* B interstitial inside the layer of free-standing monolayer 1T-SnS2: r²SCAN+rVV10 (remark: such values missed their lab check) charge-state transition level (2+/+) referenced to the VBM -0.20 eV, charge-state transition level (2+/+) under the CBM 2.16 eV, (+2/+1) charge transition level relative to the vacuum level -7.32 eV
* Ga3AlP4 [P-43m], substitutional Au impurity at the Al site, atomically ordered alloy: G0W0 from r²SCAN + r²SCAN relaxation energies (remark: spin-orbit coupling matters here, and is left out; less sure for a partly filled d or f shell; not converged with the cell's size; not checked against measurements) charge-state transition level (-/2-) referenced to the VBM 1.27 eV
* InAlP2 [P-4m2], substitutional Ce impurity at the In site: r²SCAN with HSE06 band edges (remark: less sure for a partly filled d or f shell; not checked against measurements) charge-state transition level (+/0) referenced to the VBM 0.36 eV, charge-state transition level (+/0) under the CBM 1.91 eV
* alpha-quartz SiO2, substitutional C impurity at the O site next to a substitutional P impurity at the Si site, N↑ − N↓ equivalent to 0 μB at q = +3 and 1 μB at q = +2: HISS (remark: one charge is never the lowest (negative U); the pair isn't bound at some charges; an unsure charge correction; this method missed its lab check) charge-state transition level (3+/2+) referenced to the VBM 1.95 eV, charge-state transition level (3+/2+) under the CBM 7.03 eV